Formula	Symmetry	System	Theory	HSE06 defect formation energy of interstitial hydrogen in the +1 charge state (Fermi level at the VBM, H₂ gas reservoir) [eV]
orthorhombic BaSi₂	-	Hᵢ	the study of a defect in HSE06 (with r2SCAN's lattice and size correction)	0.40
orthorhombic HgCd₂F₆	Immm, orthorhombic	Hᵢ	the study of a defect in HSE06 (with r2SCAN+rVV10's lattice and size correction)	-2.35